Compound, Case, Theory, Remark, Shortest S_ads–Ti_surf bond distance [Å]
thiophene adsorbed on bare C54-TiSi2(001), "coverage 0.64 per nm², intact", rev-vdW-DF2, "the thin slab distorts; the surface is metastable, as it has a lower form", 2.66
H2S adsorbed on bare TiN(100), "coverage 0.86 per nm², intact", RPBE, the program warned about an electronic state, 2.93